DFT results

Within RPBE//rev-vdW-DF2, the dissociation of adsorbed (CH₃)₂NNH₂ to adsorbed N(CH₃)₂ and NH₂ on the Rh(111) surface with CO preadsorbed at a coverage of 9.9 nm⁻² (in-plane cell area 1.01 nm²) (remark: the surface itself rearranges; the layer rearranges into a higher form than its reference, and a lower one may exist; any barrier to entering the layer is left out; the saddle is mainly another motion than the bond's breaking) is found to have a transition-state energy relative to the gas-phase reactant of 2.21 eV.
H₂* splitting into 2 H* on Ru(101̄5) precovered with 2.4 Me-amd per nm² (1.69 nm² cell, Me-amd: N,N'-dimethylacetamidinate) was studied in RPBE//rev-vdW-DF2 (remark: any barrier to entering the layer is left out), where its transition-state energy relative to the gas-phase reactant equals 0.58 eV.